Computed values

formula  space group  case  theory  remark  result
the reaction cyclo[CCH(O)CHCHCHCH]* → cyclo[CCCH(O)CHCHCH]* + H* on Rh(211)  -  -  rev-vdW-DF2  not checked against measurements  reaction energy (each species adsorbed separately) -0.11 eV
bare IrO2(110)  -  surface Ir atom (bonded to 5 O; 1.3 Å below the surface's top heavy atom; one of 6 alike)  RPBE ΔSCF on r2SCAN+rVV10 geometries  its lab check passed, but had no case like this; the thin slab distorts; its calibration, in a metal, may not carry over  core-level Ir 4f7/2 binding energy (from the Fermi level, calibrated to one measured line) 61.24 eV
reaction Ni(Me-amd)* + O* → Ni* + CH3NC(CH3)(O)NCH3* on Ni(111)  -  Me-amd: N,N'-dimethylacetamidinate  harmonic transition-state theory on RPBE//rev-vdW-DF2  -  log10 of the forward rate constant in s⁻¹ (200 °C, per site at unit coverages) -11.6; log10 of the forward rate constant in s⁻¹ (300 °C, per site at unit coverages) -7.4; log10 of the forward rate constant in s⁻¹ (400 °C, per site at unit coverages) -4.4; log10 of the backward rate constant in s⁻¹ (300 °C, per site at unit coverages) 7.6
individual Cl atom on the (111) surface of Cu  -  -  transition-state theory on r2SCAN+rVV10  this method missed its lab check on barriers; only a scale, as the barrier is under 3 kT  rate per path of hopping in the easiest direction (100 °C) 1.6e+11 s⁻¹; rate per path of hopping in the easiest direction (250 °C) 3.4e+11 s⁻¹; rate per path of hopping in the easiest direction (400 °C) 5.2e+11 s⁻¹
the gas-phase reaction InEt3 + H2O → InEt2(OH) + C2H6  -  -  transition-state theory on r2SCAN-D4//PBE0-D3(BJ)  not checked against measurements; the barrier from the reactants' complex may be much higher  log10 of the rate per molecule in s⁻¹ under 100 Pa of the co-reactant (200 °C) 0.6; log10 of the rate per molecule in s⁻¹ under 100 Pa of the co-reactant (300 °C) 0.9; log10 of the rate per molecule in s⁻¹ under 100 Pa of the co-reactant (400 °C) 1.2
NiSi  Pnma  free-standing 1 nm diameter [010] nanowire, 22 atoms per repeat, as Ni11Si11, 300 K, current along the wire  r2SCAN meta-GGA  not checked against measurements; another spin state competes  ballistic conductance 5.94 G₀; ballistic conductance per cross-sectional area 0.588 ×10¹⁵ S/m²; ratio to the bulk's ballistic conductance per area 1.04; ratio to the bulk's conductivity (at the same constant relaxation time) 0.490
hcp Co  P63/mmc  Cu on Co's site next to a vacancy of Co, in the lowest form on its migration path  RPBE  a rival form or path lies close; this method missed its lab check  relaxation volume -1.9 Å³
elementary step AlClF* + * → AlF* + Cl* on Al₃Ti(110) with Al termination  -  -  r2SCAN+rVV10//rev-vdW-DF2  this method puts whole depositions too far uphill  reaction energy (each species adsorbed separately) 0.52 eV